Compound  Space group  Case  Functional  Result
Co2ZnSi  P4/mmm  (102) surface  r2SCAN  workfunction 5.01 eV
MnCeCl6  P2/c  -  r2SCAN+U  shear modulus of elasticity 13 GPa; Young's modulus of elasticity 32 GPa
Sc2LaN3  C2/m  -  r2SCAN  volume 13.5 Å^3/atom
VMg2O3  P-3m1  (10-12) facet  r2SCAN+U  ionization potential (IP) 2.24 eV